Calculated properties

Crystal & Case & Method & Mean length of its Si-Si bonds to the surface (before the kick) [Å] & Mean Si-H bond length within the group (before the kick) [Å] & Total Bader charge of the group (before the kick) [e] \\
\hline
clean Si(100)-p(2×2) buckled-dimer surface after addition of 8.5 H atoms per nm² & recoil ejection of SiH2 from the surface, kick along the outward normal to the group SiH2 as a whole, which has 2 Si-Si bonds to the surface and whose Si lies 1.28 Å below the highest atom, 1.18 nm² cell at 0 K & r²SCAN & 2.35 & 1.49 & 0.00 \\